DFT results

monoclinic CaFe5As3 in P2_1/m; DFT (r2SCAN); mean Bader basin volume (Ca) 12.3 Å³; mean Bader basin volume (Fe) 12.5 Å³; mean Bader basin volume (As) 20.5 Å³
ZnCr2F12 in P-1; r2SCAN+U+rVV10; mean Bader basin volume (Zn) 8.3 Å³; mean Bader basin volume (Cr) 5.8 Å³; mean Bader basin volume (F) 13.0 Å³
tetragonal SrLaGe4 in I-4m2; DFT (r2SCAN); mean Bader basin volume (Sr) 19.8 Å³; mean Bader basin volume (La) 24.6 Å³; mean Bader basin volume (Ge) 26.0 Å³
cubic ScMgFe4 in F-43m; DFT (r2SCAN); mean Bader basin volume (Sc) 11.3 Å³; mean Bader basin volume (Mg) 6.0 Å³; mean Bader basin volume (Fe) 17.7 Å³
rhombohedral KAcSeS in R3m; r2SCAN+rVV10; mean Bader basin volume (K) 22.0 Å³; mean Bader basin volume (Ac) 25.7 Å³; mean Bader basin volume (Se) 42.8 Å³; mean Bader basin volume (S) 38.6 Å³
tetragonal Ba4Ag2N in I4/mmm; DFT (r2SCAN); mean Bader basin volume (Ba) 32.8 Å³; mean Bader basin volume (Ag) 52.5 Å³; mean Bader basin volume (N) 19.9 Å³
orthorhombic Ti5MnFe6 in Immm; DFT (r2SCAN); mean Bader basin volume (Ti) 10.2 Å³; mean Bader basin volume (Mn) 13.1 Å³; mean Bader basin volume (Fe) 16.2 Å³
tetragonal CmPdCuSi2 in I-4m2; DFT (r2SCAN); mean Bader basin volume (Cm) 19.2 Å³; mean Bader basin volume (Pd) 18.7 Å³; mean Bader basin volume (Cu) 13.5 Å³; mean Bader basin volume (Si) 16.0 Å³
Ag4Au3In in C2/m; DFT (r2SCAN); mean Bader basin volume (Ag) 17.0 Å³; mean Bader basin volume (Au) 19.5 Å³; mean Bader basin volume (In) 17.2 Å³
triclinic Rb2SnSe2S in P-1; r2SCAN+rVV10; mean Bader basin volume (Rb) 29.7 Å³; mean Bader basin volume (Sn) 20.4 Å³; mean Bader basin volume (Se) 45.5 Å³; mean Bader basin volume (S) 36.5 Å³
tetragonal AuSn3P2 in I4/mmm; DFT (r2SCAN); mean Bader basin volume (Au) 25.1 Å³; mean Bader basin volume (Sn) 19.9 Å³; mean Bader basin volume (P) 23.4 Å³
Sc2MnCuC in P4/mmm; DFT (r2SCAN); mean Bader basin volume (Sc) 11.2 Å³; mean Bader basin volume (Mn) 15.7 Å³; mean Bader basin volume (Cu) 25.5 Å³; mean Bader basin volume (C) 14.1 Å³
triclinic Li2Mn2OF6 in P-1; r2SCAN+U; mean Bader basin volume (Li) 3.0 Å³; mean Bader basin volume (Mn) 7.9 Å³; mean Bader basin volume (O) 12.9 Å³; mean Bader basin volume (F) 13.8 Å³
monoclinic FeRu3Ir4 in C2/m; DFT (r2SCAN); mean Bader basin volume (Fe) 10.0 Å³; mean Bader basin volume (Ru) 13.3 Å³; mean Bader basin volume (Ir) 15.0 Å³
tetragonal SrRhGeSi2 in I4mm; DFT (r2SCAN); mean Bader basin volume (Sr) 17.3 Å³; mean Bader basin volume (Rh) 22.2 Å³; mean Bader basin volume (Ge) 20.9 Å³; mean Bader basin volume (Si) 16.6 Å³
orthorhombic ScRhGa in Pnma; DFT (r2SCAN); mean Bader basin volume (Sc) 11.4 Å³; mean Bader basin volume (Rh) 22.8 Å³; mean Bader basin volume (Ga) 16.6 Å³